Calculated properties

crystal & space group & system & method & cell volume per atom [Å^3/atom] \\
\hline
ScTaS$_4$ & P2/m & +2.4% biaxial strain in the (100) plane & rVV10 & 22.2 \\
TiTa$_5$Ge$_3$ & R3 & +1.6% biaxial strain in the (0001) plane & HISS & 18.0 \\